Calculated properties

compound, symmetry, system, theory, remark, result
the reaction MoBr2* → MoBr* + Br* on Mo/Si-terminated tetragonal MoSi2(110), -, -, r²SCAN+rVV10//rev-vdW-DF2, this method puts whole depositions too far uphill, ΔE of reaction with adsorbates at infinite separation 0.71 eV
MgO, -, "N–F defect pair (N_{O}–F_{O}), charge +1, spin 1/2, about C2 symmetry, nucleus: F with 6 Mg at 2.17 to 2.25 Å, part of the defect, 2.98 Å from the atom with the most spin", DD-PBE0 on HSE06 geometries, -, a_iso(¹⁹F) -13.5 MHz; ¹⁹F axial hyperfine parameter (A∥ − a_iso)/2 0.96 MHz; integrated spin magnetization in the atom's Voronoi volume -0.002 electrons
a-Al2O3 with OH (reconstructed), -, "recoil ejection of Al from the surface, Al atom 3.04 Å below the topmost atom, with 4 Al-O bonds to the surface, recoil along the outward surface normal, 1.11 nm² cell, 0 K", r²SCAN molecular dynamics, "not checked against measurements; it probably comes clear as an ion, and the cost of making it neutral is counted; a learned potential made the glass", estimated outward kinetic energy of the ejected Al atom after a recoil of 20.33 eV 0.12 eV
amorphous In-Ga-Zn-O (In:Ga:Zn = 3:1:2), -, "In atom (bonded to 5 O; to 6 O without the defect; 2.54 Å from the defect) at an O vacancy holding two H (charge 0; as two H on metals; the missing O was bonded to 4 In; nearest metals In at 2.1 Å, In at 2.2 Å, In at 2.5 Å, In at 2.5 Å and Ga at 3.6 Å)", r2SCAN meta-GGA, "such values missed their lab check, which had only other elements; a learned potential made the glass", QCC C_Q for In-115 230 MHz; η (EFG) 0.66
short-circuited Co/wz-ZnO/Co heterostructure with all layers (0001)-oriented, -, "8 cation planes thick, hcp Co strained to fit the film, abrupt single-domain model, at the interface that the polarization points away from", r²SCAN+rVV10, not checked against measurements; an electrode reconstructed, areal density of O(film)–Co(electrode) contacts 19.4 per nm²; minimum distance between O in the film and Co in the electrode 2.02 Å; average O(film)–Co(electrode) contact distance 2.19 Å; areal density of Zn(film)–Co(electrode) contacts 16.6 per nm²; minimum distance between Zn in the film and Co in the electrode 2.74 Å; average Zn(film)–Co(electrode) contact distance 2.83 Å
aqueous cleavage of the Ge-O bond of Ge(GeH3)2(OH)-OGeH3 (a cluster model of germanium's native oxide) by H2O2 (keeping its O-O bond), -, "3 additional explicit water molecules, 1 M etchant, associative mechanism", LC-ωPBE-D3(BJ)/SMD//B3LYP-D4, this method missed its lab check, "complexation free energy at 25 °C (reactant complex minus separated reactants) 16.4 kJ mol⁻¹; ΔG for forming the first intermediate, an adduct, from the separate reactants at 25 °C 91.8 kJ mol⁻¹; ΔG of the second intermediate vs. separated reactants (adduct, 25 °C) 85.6 kJ mol⁻¹; Gibbs energy ΔG at 25 °C of the third TS referenced to the separated reactants (Ge–O bond rupture accompanied by 2 hydrogen transfers) 89.6 kJ mol⁻¹; ΔGPC relative to isolated reactants (T = 25 °C) 26.0 kJ mol⁻¹"
H_i near the amorphous-SiO2/β-Ga2O3(010) heterointerface, -, "site in a-SiO2 at 0.6 Å from interface no. 2, bound to 1 O in the +1 state and to 1 Ga in the -1 state", TASK, one site in one model; shallow levels aren't counted, most stable charge state q with Fermi level at the valence-band maximum of β-Ga2O3 1 e; thermodynamically stable charge state with Fermi level at the conduction band edge of β-Ga2O3 -1 e
5-layer MoSe2 with AbA BcB AbA BcB CaC stacking, -, "stacking listed bottom to top, anions in uppercase", rev-vdW-DF2, not checked against measurements, lattice const. (fixed to the 1L value) 3.294 Å; electrostatic potential difference (vacuum above minus vacuum below) -109.4 mV; out-of-plane 2D polarization (positive upward) -0.969 pC/m
a-InZnO (In:Zn = 1:2), -, "Zn atom (bonded to 4 O; 3.63 Å from the defect) at an O vacancy holding one H (charge +1; as H on metal; the missing O was bonded to 2 In and 2 Zn; nearest metals Zn at 1.9 Å, In at 2.1 Å, In at 2.2 Å, Zn at 2.7 Å and Zn at 3.4 Å)", r2SCAN meta-GGA, "not checked against measurements; a learned potential made the glass; includes a lasting rearrangement of the glass; without the cell's charged background, about 0.2 eV higher per unit of positive charge; with the core hole its sign may differ", "Zn 1s binding energy shift without final-state effects, relative to the Zn average in the defect-free film -0.14 eV; initial-state Zn 1s core-level binding energy shift relative to the same atom in the defect-free structure 0.03 eV"
[Co(C2O4)2(H2O)2]⁻ in aqueous solution, -, "octahedral, singlet, ligand bound by 4 carboxyl O; ligand, in any protonation state: oxalate", B3LYP-D4/C-PCM with no outer waters, -, minimum Co–O_carboxyl bond distance 1.880 Å; max r(Co–O) for bound carboxyl O 1.896 Å; shortest Co–OH2 bond length 1.958 Å; longest Co–OH2 bond length 1.963 Å
H2* on Al3Ta(110) (Al-terminated) with 10.0 C per nm² pre-adsorbed, -, A = 1.4 nm², optB88-vdW//rev-vdW-DF2, the same calculation in rev-vdW-DF2 missed its lab check on clean surfaces; the surface itself rearranges; the layer rearranges into a lower form than its reference; may include a further rebuilding of the surface, "surface binding energy of the adsorbate, Eb (negative if bound) -0.06 eV; change in E_ads with respect to the pristine surface (positive = less strongly bound) 0.01 eV"
W self-diffusion along the Σ11 (332)[1-10] symmetric tilt grain boundary in bcc W, -, -, RPBE, the same calculation in r2SCAN missed its lab check, "formation energy of a W vacancy, E_f^vac 1.92 eV; W self-interstitial atom formation energy 2.70 eV"
gaseous BCl2, -, name: boron dichloride, binary-encounter-Bethe (BEB) theory on Hartree-Fock orbitals with an ωB97M-V threshold, this method missed its lab check, peak total electron-impact ionisation cross-section 7.86 Å²
β-Si3N4, #176, "Hf–B defect pair (Hf_{Si}–B_{Si}), charge 0, spin 1/2, about Cs symmetry, nucleus: Si with 4 N at 1.73 to 1.75 Å, 3.31 Å from the atom with the most spin, mean of 2 alike", PBEsol on HSE06 geometries, -, integrated spin magnetization in the atom's Voronoi volume 0.001 electrons
GaP, -, "Ga-site Ti (Ti_{Ga}), overall spin moment 0 μB when the defect charge is +1, 1 μB when it is 0", HISS, "such barriers missed their lab check, and real ones can be far lower", "ΔEb for hole capture, q = 0 (classical, from potential energy curves along the configuration coordinate) 0.06 eV; nonradiative hole capture barrier in the Marcus approximation, charge state 0 before capture 0.06 eV"
AlN, -, "Mg–B defect pair (Mg_{Al}–B_{Al}), charge 0, Cs symmetry, local vibrational mode: the highest of 3, mainly a stretch of N-B", HSE06 at r²SCAN's lattice, -, harm. freq. 1089 1/cm